Calculated properties

Calculations on gaseous LuOCl (name: chlorooxolutetium) with binary-encounter-Bethe (BEB) theory on G0W0 levels//ωB97X-D3(BJ) (remark: not checked against measurements) yield a Maxwellian EII rate coefficient at kT_e = 2 eV of 4e-16 m³/s, a Maxwellian EII rate coefficient at kT_e = 3 eV of 3e-15 m³/s, a Maxwellian EII rate coefficient at kT_e = 5 eV of 1.7e-14 m³/s and a Maxwellian EII rate coefficient at kT_e = 10 eV of 8e-14 m³/s.
With DD-PBE0 on HSE06 geometries, we obtain for a F interstitial defect next to an Al-for-Ga substitution (F_i–Al_Ga) in wurtzite GaN (P6_3mc) (charge 0, spin 1/2, about Cs symmetry, nucleus: N with 3 Ga at 1.88 to 1.94 Å and 1 F at 2.10 Å, with the most spin) (remark: this charge is never the stable one) a ¹⁴N isotropic hyperfine coupling constant of 29.9 MHz, a nitrogen-14 anisotropic hyperfine parameter (A∥ − a)/2 of 38.8 MHz, a CQ(¹⁴N) of 3.78 MHz and a spin density integrated over the atom's Voronoi cell of 0.780 electrons.
With rev-vdW-DF2//r²SCAN+rVV10, we obtain for the reaction 1/2 Br2(g) → Br(surface) on initially clean ZrN(100) after adsorption of 2.4 Br atoms per nm² (0.84 nm² cell) (remark: not checked against measurements) a mean reaction energy between zero coverage and this coverage of -2.73 eV and a mean energy of reaction for raising the coverage from 1.2 per nm² to this value of -2.63 eV.
With r²SCAN ΔSCF on r²SCAN+rVV10 geometries, we obtain for an F atom (in C4F5; bonded to C; F-C 1.29 Å; one of 3 alike) of reacted octafluorocyclobutane (split into C4F5 (on N and Si) and 3 × F (on Si)) on clean (0001) surface of β-Si3N4 (coverage 0.67 per nm²) (remark: not checked against measurements; the surface is metastable, as it has a lower form; other products may be lower) a ΔBE(F 1s) vs. F bonded to C in C4F8(g) of -0.72 eV, a ΔBE_initial(F 1s) vs. F bonded to C in C4F8(g) of 0.70 eV and a screening contribution to the F 1s binding energy shift with respect to F bound to C in gaseous C4F8 of -1.42 eV.
Calculations on an O atom (bonded to 3 In; 2.98 Å from the defect) at an O vacancy (charge +2; the missing O was bonded to 3 In and 1 Zn; nearest metals Zn at 2.1 Å, In at 2.4 Å, In at 2.5 Å, In at 2.6 Å and In at 3.1 Å) in a-In-Zn-O (cation ratio In:Zn = 5:1) with r2SCAN meta-GGA (remark: not checked against measurements; a learned potential made the glass; without the cell's charged background, about 0.2 eV higher per unit of positive charge; with the core hole its sign may differ) yield an initial-state contribution to the O 1s binding energy shift from the average over O atoms in the defect-free film of -0.21 eV and a defect-induced initial-state shift in the O 1s binding energy of the same atom of 0.32 eV.
With r²SCAN+rVV10, we obtain for Bi_4 on clean Ge(100)-p(2×2) with buckled dimers (lowest flat-lying form) a minimum Bi–Bi distance within the cluster of 3.05 Å, a distance to the nearest surface Ge atom of 2.75 Å, a net Bader charge of the cluster of 0.25 e, a Σm_Hirshfeld over the cluster atoms (spin only) of 0.0 μB and an adhesion energy relative to the free cluster frozen in its supported geometry (positive = bound) of 5.71 eV.
With harmonic transition-state theory on rev-vdW-DF2, we obtain for the reaction Ru(C2H5)Cp(CO)2* → Ru(C2H5)(CO)2* + (Cp)* on Ru(0001) precovered with 3.8 NH per nm² (1.59 nm² cell) (remark: this method missed its lab check on clean surfaces' barriers; DFT didn't follow the whole path; may be too fast, as any rise to the separated fragments isn't counted) a log10 of the forward rate constant in s⁻¹ at 200 °C of 7.2, a log10 of the forward rate constant in s⁻¹ at 300 °C of 8.2, a log10 of the forward rate constant in s⁻¹ at 400 °C of 8.9 and a common logarithm of the reaction probability per surface collision from the gas phase at 300 °C, layer blocking not included of 0.0.
Calculations on Ga on Al's site next to Y on Al's site in α-Al2O3 (R-3c) (charge +1, spin 1/2, about C1 symmetry, nucleus: O with 4 Al at 1.87 to 2.02 Å, 2.43 Å from the atom with the most spin) with DD-PBE0 on HSE06 geometries yield a ¹⁷O A_iso of -20.8 MHz, an A_dip(¹⁷O) (A∥ = A_iso + 2A_dip) of -20.9 MHz, an e²qQ/h for ¹⁷O of -1.01 MHz and a spin density integrated over the atom's Voronoi cell of 0.117 electrons.
Calculations on one Sc atom incorporated in the a-SiC:H network with 42% H (charge +3, Fermi level at mid-gap, mean over cells' lowest sites) with r2SCAN meta-GGA (remark: not checked against measurements; the glass is a bond-switching model; charge or spin leaves the guest in some cells; the glass settled further in some cells) yield a solution energy with respect to elemental bulk Sc of 4.27 eV and an E_sol (ref. free Sc atom) of 0.26 eV.
Calculations on a N-for-O substitution next to a F-for-O substitution (N_O–F_O) in C-type Y2O3 (charge +1, spin 1/2, about C1 symmetry, nucleus: Y with 4 O at 2.16 to 2.30 Å, 1 N at 2.31 Å and 1 F at 2.53 Å, 2.31 Å from the atom with the most spin) with r²SCAN on HSE06 geometries yield a spin density integrated over the atom's Voronoi cell of -0.006 electrons.
Calculations on the O vacancy next to a La-for-Zr substitution (V_O–La_Zr) in zircon-type ZrSiO4 (in its lowest form at each charge) with DD-r²SCAN (remark: not checked against measurements) yield a V_rel (q = -2, EF = VBM) of 14.9 Å^3 and a relaxation volume ΔV_rel of the -2 charge state, Fermi energy at the conduction band edge of 6.3 Å^3.
Calculations on the reaction C2H5* + H* → C2H6(g) (recombinative desorption) at two neighbouring top atoms (Al-C2H5 and Al-H) on H-passivated AlN(0001), except at the reaction site (H on three top atoms in four, 1.00 nm² cell) with r²SCAN+rVV10 (remark: the saddle covers only part of the step) yield a Bader net atomic charge on the reacting H atom, transition state of -0.29 e and a Bader net atomic charge on the reacting C atom, transition state of -0.55 e.
Calculations on gaseous GeHBr2 (name: dibromogermyl radical) with binary-encounter-Bethe (BEB) theory on G0W0 levels//ωB97X-D3(BJ) (remark: not checked against measurements) yield a Maxwellian EII rate coefficient at kT_e = 2 eV of 4.7e-16 m³/s, a Maxwellian EII rate coefficient at kT_e = 3 eV of 3.7e-15 m³/s, a Maxwellian EII rate coefficient at kT_e = 5 eV of 2.3e-14 m³/s and a Maxwellian EII rate coefficient at kT_e = 10 eV of 1.1e-13 m³/s.
Calculations on Al(N(CH3)2)(CH3) adsorbed on Al-terminated Al3Ti(110) precovered with 8.6 C per nm² (1.4 nm² cell) with rev-vdW-DF2 (remark: the surface itself rearranges; the layer rearranges into a lower form than its reference; the layer has a lower arrangement that the search missed; may include a further rebuilding of the surface) yield a Bader charge on the adsorbate (net) of 0.64 e and a highest-frequency harmonic mode of the adsorbate of 2997 cm⁻¹.
With DFT (PBEsol), we obtain for the band of the Mo-O stretch of O bonded to Mo (one mode per cell) at the reacting site after the step O-MoOCl3* + H2S → O-MoOCl2(SH)* + HCl (earlier: MoOCl4 binds at O-H and loses Cl as HCl) on low-cristobalite SiO2(101) (single-silanol coverage: 4.9 nm⁻²) (1.6 nm² cell) (remark: the product may have lower forms) an average length of the stretching bonds of 1.664 Å.
With G0W0@ωB97X-D3(BJ)//ωB97X-D3(BJ), we obtain for gaseous Si(OH) (name: hydroxosilicon) (remark: not checked against measurements) a binding energy of occupied level 7 counted down from the HOMO, degenerate levels counted once of 19.0 eV and a binding energy of occupied level 8 counted down from the HOMO, degenerate levels counted once of 31.9 eV.
Calculations on the transition state of the gas-phase ligand exchange MoH2Cl2 + BH3 → MoH3Cl + BH2Cl (triplet path) with ωB97X-D3(BJ) yield a bond-forming B···Cl distance of 2.77 Å and a MBO of the forming B–Cl bond of 0.14.
Calculations on Si(GeH3)2(OH)-GeH3 + NH4⁺/F⁻ (aqueous Si–Ge cleavage, SiGe cluster model) (3 further explicit waters, etchant at 1 mol/L, its parts already together, associative path) with ωB97M-V/SMD//B3LYP-D4 (remark: this method missed its lab check; the vibrations don't confirm a saddle) yield a G_rel of the 1st TS (forming Si–F bond, 25 °C, zero at separated reactants) of 40.8 kJ/mol.
Calculations on an O atom (bonded to 3 Ga; 2.33 Å from the defect) at an O vacancy holding two H (charge 0; as two H on metals; the missing O was bonded to 3 Ga; nearest metals Ga at 1.9 Å, Ga at 2.2 Å, Ga at 2.6 Å, Ga at 2.7 Å and Ga at 2.9 Å) in amorphous Ga2O3 with LAK on r²SCAN geometries (remark: such values missed their lab check; a learned potential made the glass) yield an oxygen-17 quadrupolar coupling C_Q of 4.69 MHz.
With HSE06 hybrid DFT, we obtain for a S-for-O substitution next to a S-for-O substitution (S_O–S_O) in monoclinic HfO2 (P2_1/c) (in its lowest form at each charge) (remark: not checked against measurements) a (2+/0) charge transition level above the VBM of 2.48 eV, a d(ET − EV)/dp, +2/0 level of -5 meV/GPa and a pressure coefficient of the (+2/0) transition level relative to the conduction band, as depth below the CBM of 5 meV/GPa.
With BEEF-vdW on rev-vdW-DF2 geometries, we obtain for an ordered monolayer of the phosphonic acid C6H6F9O3P (R-PO(OH)2 → RPO3H* + ½ H2, R = 1H,1H,2H,2H-perfluorohexyl) on bare Ag(111) (3.47 molecules per nm², 1 per cell) (remark: not checked against measurements) an energy of reaction per attached molecule starting from the unfunctionalised substrate and the gas (negative if downhill) of -1.19 eV and a bare-surface work function Φ0 of 4.68 eV.
Calculations on an O atom (bonded to 2 Ga and 1 Zn at 1.81 to 1.96 Å) in amorphous Ga-Zn oxide (Ga:Zn = 5:1) (defect-free, quenched sample 6) with r2SCAN meta-GGA (remark: such values missed their lab check; a learned potential made the glass) yield an oxygen-17 quadrupolar coupling C_Q of 5.23 MHz and a quadrupolar asymmetry of 0.15.
Calculations on a bilayer of GaSe-type GaInSe2 (Se-In-Ga-Se from the bottom) on ZrSe2 midway between AbC AbbA and AbC BccB stacking (sites lettered from the bottom, anions in capitals, strained to a common lattice) with optB86b-vdW (remark: not checked against measurements) yield an electrostatic potential of the top vacuum region relative to the bottom one of 303.8 mV.
Calculations on an O atom (bonded to 2 In and 1 Zn at 1.93 to 2.23 Å) in a-In-Zn-O (cation ratio In:Zn = 2:1) (defect-free, quenched sample 5) with HSE06 on r²SCAN geometries (remark: such values missed their lab check; a learned potential made the glass) yield an oxygen-17 quadrupolar coupling C_Q of 5.34 MHz.